{"compound": "In2AlSbSe6", "space_group": "C2/c", "method": "r2SCAN+rVV10", "valence band DOS mass [m_0]": 1.9, "valence-band effective DOS at 300 K [per cm³]": 6.8e+19, "energy offset between the first and second valence bands [eV]": 0.11}
{"compound": "monoclinic C3H16N2O8P2", "space_group": "C2/c, monoclinic", "method": "r2SCAN+rVV10", "m_h* (∥ b) [m_0]": 22, "hole mass 10° off the a-axis [m_0]": 28}
{"compound": "tetragonal Sc-Pd-Pt compound Sc4Pd5Pt4", "space_group": "I4/m, tetragonal", "method": "r²SCAN", "NN Sc–Pd separation [Å]": 2.71, "NN Sc–Pt separation [Å]": 2.74}
{"compound": "YbCr2Si2", "space_group": "I4/mmm", "method": "r²SCAN", "J_s [T]": 0.044, "P(E_F) [%]": -61}
{"compound": "monoclinic UCs2S2F2", "space_group": "C2/m, monoclinic", "method": "r2SCAN+rVV10", "occupation n_5p per Cs atom": 5.9, "occupied Cs 5p band center relative to the valence band maximum [eV]": -8.81, "occupation n_6d per U atom": 1.7, "occupied U 6d band center relative to the valence band maximum [eV]": -3.90, "occupation n_5f per U atom": 2.8, "occupied U 5f band center relative to the valence band maximum [eV]": -0.84}
{"compound": "trigonal Mn-Ni-Al compound Mn2Ni3Al", "space_group": "P-3m1, trigonal", "method": "r²SCAN", "ρλ figure of merit along the worst transport axis [×10⁻¹⁶ Ω m²]": 13.8, "transport spin polarization P_t [%]": 72}
{"compound": "monoclinic Sr6Ag2N (strontium silver nitride)", "space_group": "P21/c, monoclinic", "method": "r²SCAN", "ρλ figure of merit along the worst transport axis [×10⁻¹⁶ Ω m²]": 40.7}
{"compound": "tetragonal Ca-La compound Ca8La", "space_group": "I4/mmm, tetragonal", "method": "r²SCAN", "second-order elastic constant C11 [GPa]": 41.2, "second-order elastic constant C12 [GPa]": -1.3, "second-order elastic constant C13 [GPa]": 15.4, "second-order elastic constant C33 [GPa]": 26.6, "second-order elastic constant C44 [GPa]": 16.6, "second-order elastic constant C66 [GPa]": 2.5}